Computed values

1. trigonal ordered W0.5Mo0.5S0.25Se1.75 (P3m1), neutral point defect V_Se (site 4 of 7), supercell of 36 atoms: HSE06@PBE computed largest spacing between adjacent energy levels near the Fermi level 1.115 eV, computed gap between the highest occupied and lowest unoccupied levels 1.115 eV